Simulation summary

We ran r²SCAN on monoclinic Al$_{4}$YLaCa$_{2}$Si$_{4}$ (No. 12) and found that its formation enthalpy is -0.53 eV/atom.
We ran GGA-PBEsol on the point defect $\mathrm{Pb_{Al}}$ in Heusler AlAu$_{2}$Sc (sublattice concentration 1/8) and found that its ΔE$_{sub}$ is 1.01 eV.
When the point defect $\mathrm{La_{V}}$ in AlB2-type VB$_{2}$ (sublattice concentration 1/8) is calculated with r²SCAN, the unit cell dimension a is 3.035 Å, the c is 3.244 Å, the average distance from the dopant site to its 12 nearest neighbors is 2.516 Å and the volume change per atom is 11.29 %.
We ran HISS on the point defect $\mathrm{Te_{Se}}$ (site 4 of 4) in monoclinic Cd$_{2}$MgSSe$_{2}$ (No. 8) (sublattice concentration 1/12) and found that its computed widest gap in the density of states around E$_{F}$ is 2.526 eV and its computed E$_{LUMO}$ − E$_{HOMO}$ is 2.526 eV.
When the (11$\bar{2}$0) surface of trigonal CoFe$_{4}$Mn (No. 156) (7.3 Å thick film) is calculated with GAM (remark: doubtful), the work function is 3.81 eV.
When the neutral point defect $\mathrm{Te_{S}}$ (site 1 of 2) in trigonal Hf$_{3}$S$_{5}$Te (No. 157) (relative to the pure elements, supercell of 27 atoms) is calculated with LDA (remark: doubtful: it includes the strain energy of another functional's geometry), the defect formation enthalpy ΔH$_{f}$ is 1.31 eV.
When the (010) surface of In5N2P3 (Cm) (5.8 Å film) is calculated with HISS, the computed energy gap is 1.85 eV.
We ran r²SCAN on the neutral point defect $\mathrm{V_{Rh}}$ (11-fold site) in hexagonal Rh$_{6}$SrSbAs$_{3}$ (No. 187) (relative to the pure elements, supercell of 33 atoms) and found that its defect formation enthalpy ΔH$_{f}$ is 0.92 eV.